Computed values

When magnesium zinc oxide (Mg5ZnO6) (space group P-3m1) (external pressure of 20 GPa) is calculated with DFT (r2SCAN), the unit-cell parameter a is 2.885 Å, the c lattice constant is 14.13 Å, the crystallographic density Dx is 4.613 g/cc, the nearest-neighbor distance averaged over all atoms is 2.034 Å, the minimum first-shell coordination distance d_min of O is 2.021 Å and the d_max from O to its first coordination shell is 2.074 Å.

When intermetallic HfZrAuAg (space group P4mm) is calculated with GAM, the theoretical band gap is 0.00 eV.